According to optPBE-vdW, CaZrTeO6 (space group P312) has a min. optical phonon freq. at Γ (imag. as negative) of 78.97 1/cm.
At the r²SCAN level, HfPb2GeO8 (space group No. 47) shows a min. optical phonon freq. at Γ (imag. as negative) of 53.05 1/cm, a mean κ_lat (T = 300 K) of 8.246 W/(m K) and a κl,avg (300 K, no isotope scattering) of 8.271 W/(m K).
At the r²SCAN level, ordered BeHgS0.5Te1.5 (space group No. 25) (under biaxial strain of -2% in the (001) plane) shows an E_strained − E_unstrained of 4.780 meV/atom and a mean in-plane stress σ∥ (positive = tensile) of -1.497 GPa.
According to HSE, Ti2CuAl9 (space group No. 164) has a min. optical phonon freq. at Γ (imag. as negative) of 36.48 1/cm.
According to HSE, YIn2Al (space group P4/mmm) has an elastic constant C44 of 34.98 GPa, a Poisson's ratio from the Hill-averaged bulk and shear moduli of 0.258, an isotropic aggregate VP of 4.242 km s⁻¹, a transverse sound velocity vt of the polycrystalline aggregate of 2.422 km s⁻¹ and an elastic-constant Debye temperature TD of 282.8 K.
According to r²SCAN, ordered In0.25Ga0.75Sb0.25As0.75 (space group No. 38) (P = 0.5 GPa) has a min. optical phonon freq. at Γ (imag. as negative) of 47.90 1/cm.
According to r2SCANh, CsLiSeO4 (space group No. 216) has a calculated lowest direct bandgap of 5.880 eV.
At the r²SCAN level, Sn3Ge4C (space group No. 156) (uniaxially strained by +2% along [0001], zero transverse strain) (remark: doubtful) shows a DOS within ~0.2 eV of EF of 0.112 states/eV per atom.